First-principles data

Crystal  System  Method  Remark  Reaction energy for infinitely separated reactants and products [eV]
dangling bond of N3≡Ga• type near the GaN(0001)/HfO<sub>2</sub> interface  0.7 Å into the GaN from interface 1, the Ga face, (0001), of GaN against HfO2, total charge 0, reaction: Ga• + H2 → Ga-H + H  LC-ωPBE  one path at one site in one model; not checked against measurements  0.88
germanium dangling bond with two Si back-bonds and one Ge back-bond near the SiO<sub>2</sub>/Si<sub>0.75</sub>Ge<sub>0.25</sub>(001) interface, Si<sub>0.75</sub>Ge<sub>0.25</sub> relaxed  0.9 Å into the Si0.75Ge0.25 from interface 1, total charge 0, reaction: Ge• + HCl → Ge-Cl + H  hybrid DFT (HSE06)  one path at one site in one model; an end point may not be fully relaxed; not checked against measurements  1.27
a Si dangling bond (backed by two Si and one O) near the interface of HfO2/SiO2 on Si(001) (model 2)  0.5 Å into the Si from interface 1, the upper (001) face of Si against SiO2, total charge 0, reaction: Si• + H2 → Si-H + H  DFT (r2SCAN)  one path at one site in one model; the same calculation in HSE06 missed its lab check  1.01
a Si dangling bond (backed by two Si and one O) near the interface of Al2O3 on Si(001)  0.6 Å into the Si from interface 2, the lower (001) face of Si against Al2O3, total charge 0, reaction: Si• + H2 → Si-H + H  HISS  one path at one site in one model; the same calculation in HSE06 missed its lab check  0.95